Calculated properties

Formula & Space group & Case & Theory & Remark & Result \\
\hline
aluminum nitride (AlN) & - & Ge substitutional on Al adjacent to a N-site vacancy (Ge$_\text{Al}$–V$_\text{N}$), μ$_{tot}$(q = -1) = 1 μB, μ$_{tot}$(q = -2) = 0 μB, q = -2 in a metastable atomic configuration & HISS & one charge is never the lowest (negative U); a lower electronic state was found; such values missed their lab check & E$_{rel}$ (q = -1, from the q = -2 geometry) 1.18 eV; Huang-Rhys parameter for charge state -1, from the relaxed geometry of charge state -2 28; effective harmonic phonon energy of the q = -1 potential energy curve in the -1/-2 configuration coordinate diagram 37 meV; E$_{rel}$ (q = -2, from the q = -1 geometry) 0.91 eV; Huang-Rhys parameter for charge state -2, from the relaxed geometry of charge state -1 26; effective harmonic phonon energy of the q = -2 potential energy curve in the -1/-2 configuration coordinate diagram 29 meV \\
4H-silicon carbide & P6$_3$mc, hexagonal & Mg substitutional on Si adjacent to an interstitial H atom (Mg$_\text{Si}$–H$_\text{i}$), Si_k site, net magnetic moment 1 μB when the charge is 0 and 0 μB when it is -1 & r2SCAN meta-GGA & such values missed their lab check & E$_{rel}$ (q = 0, from the q = -1 geometry) 0.18 eV; Huang-Rhys parameter for charge state 0, from the relaxed geometry of charge state -1 2.5; effective harmonic phonon energy of the q = 0 potential energy curve in the 0/-1 configuration coordinate diagram 48 meV; E$_{rel}$ (q = -1, from the q = 0 geometry) 0.23 eV; Huang-Rhys parameter for charge state -1, from the relaxed geometry of charge state 0 3.1; effective harmonic phonon energy of the q = -1 potential energy curve in the 0/-1 configuration coordinate diagram 60 meV \\
gallium nitride (GaN) & - & Sc substitutional on Ga adjacent to interstitial N (Sc$_\text{Ga}$–N$_\text{i}$), N↑ − N↓ equivalent to 1 μB at q = +2 and 2 μB at q = +1 & HSE06 hybrid DFT & such values missed their lab check & E$_{rel}$ (q = +2, from the q = +1 geometry) 1.05 eV; Huang-Rhys parameter for charge state +2, from the relaxed geometry of charge state +1 24; effective harmonic phonon energy of the q = +2 potential energy curve in the +2/+1 configuration coordinate diagram 41 meV; E$_{rel}$ (q = +1, from the q = +2 geometry) 1.60 eV; Huang-Rhys parameter for charge state +1, from the relaxed geometry of charge state +2 26; effective harmonic phonon energy of the q = +1 potential energy curve in the +2/+1 configuration coordinate diagram 60 meV \\
silicon (Si) & - & substitutional Sb dopant adjacent to a substitutional Sb dopant (Sb$_\text{Si}$–Sb$_\text{Si}$), N↑ − N↓ equivalent to 0 μB at q = +2 and 1 μB at q = +1 & HISS & the pair isn't bound at some charges; depends on the cell's size; such values missed their lab check & E$_{rel}$ (q = +2, from the q = +1 geometry) 0.01 eV; Huang-Rhys parameter for charge state +2, from the relaxed geometry of charge state +1 0.53; effective harmonic phonon energy of the q = +2 potential energy curve in the +2/+1 configuration coordinate diagram 27 meV; E$_{rel}$ (q = +1, from the q = +2 geometry) 0.01 eV; Huang-Rhys parameter for charge state +1, from the relaxed geometry of charge state +2 0.50; effective harmonic phonon energy of the q = +1 potential energy curve in the +2/+1 configuration coordinate diagram 24 meV \\
baddeleyite-type hafnium oxide & - & Ba substitutional on Hf adjacent to a Ta substitutional on Hf (Ba$_\text{Hf}$–Ta$_\text{Hf}$), N↑ − N↓ equivalent to 0 μB at q = -1 and 1 μB at q = -2 & r2SCAN meta-GGA & from an extrapolated curve; such values missed their lab check & E$_{rel}$ (q = -2, from the q = -1 geometry) 0.76 eV; Huang-Rhys parameter for charge state -2, from the relaxed geometry of charge state -1 19 \\
rutile titanium dioxide & - & Mo substitutional on Ti (Mo$_\text{Ti}$), N↑ − N↓ equivalent to 1 μB at q = +1 and 2 μB at q = 0 & r2SCAN meta-GGA & depends on the cell's size; such values missed their lab check & E$_{rel}$ (q = +1, from the q = 0 geometry) 0.67 eV; Huang-Rhys parameter for charge state +1, from the relaxed geometry of charge state 0 19; effective harmonic phonon energy of the q = +1 potential energy curve in the +1/0 configuration coordinate diagram 25 meV; effective harmonic phonon energy of the q = 0 potential energy curve in the +1/0 configuration coordinate diagram 22 meV \\
alpha-alumina & - & C substitutional on O (C$_\text{O}$), N↑ − N↓ equivalent to 1 μB at q = +1 and 2 μB at q = 0 & HSE06 hybrid DFT & one charge is never the lowest (negative U); a lower electronic state was found; such values missed their lab check & E$_{rel}$ (q = +1, from the q = 0 geometry) 1.86 eV; E$_{rel}$ (q = 0, from the q = +1 geometry) 4.98 eV \\
low quartz (silica) & - & B substitutional on Si adjacent to a Ge substitutional on Si (B$_\text{Si}$–Ge$_\text{Si}$), μ$_{tot}$(q = +1) = 2 μB, μ$_{tot}$(q = 0) = 1 μB, q = 0 in a metastable atomic configuration & DD-r²SCAN & such values missed their lab check & E$_{rel}$ (q = +1, from the q = 0 geometry) 1.57 eV; E$_{rel}$ (q = 0, from the q = +1 geometry) 2.29 eV \\
beta-Ga2O3 & C2/m & K on Ga's site, on the Ga site with 6 O neighbours at a mean 2.00 Å, net spin 0 μB at charge 0 and 1 μB at charge -1 & DD-r²SCAN & a lower electronic state was found; one charge is never the lowest (negative U); such values missed their lab check & E$_{rel}$ (q = 0, from the q = -1 geometry) 3.03 eV \\